DFT results

formula  symmetry  system  method  theoretical Kane energy at the minimum direct band gap [eV]
In3AlO6  R-3  gap: HSE06, wavelength: 589, thickness: 500  DFT (r2SCAN)  0.00
KTaMoO6  Cc  gap: HSE06, wavelength: 589, thickness: 500  DFT (r2SCAN)  0.06
β-zinc tetraborate  -  gap: G0W0, wavelength: 193, thickness: 500  DFT (r2SCAN)  0.00
ordered Mg0.25Zn0.75Te0.25S0.75  P3m1  gap: HSE06, wavelength: 589, thickness: 500  r2SCAN+rVV10  0.43
RhFe3Zn2O8  R-3m  gap: HSE06, wavelength: 589, thickness: 500  r2SCAN+U  0.08
Ca2BN2H  Pnma  gap: HSE06, wavelength: 589, thickness: 500  DFT (r2SCAN)  0.01
La5K7H2O10  C2/m  gap: HSE06, wavelength: 589, thickness: 500  DFT (r2SCAN)  0.16